First-principles data

At the r²SCAN+U shifted to the HSE06 gap level, LiMn(SO4)F (P-1) shows a refractive index at 589 nm at 18° to the c axis of 1.58, a refractive index at 589 nm for light polarized at 47° to a of 1.60 and an index of refraction at 589 nm along a principal axis tilted 39° from b of 1.60.

According to r²SCAN, TaNbWRu (F-43m) has a DOS at the Fermi level of 0.31 per eV per atom.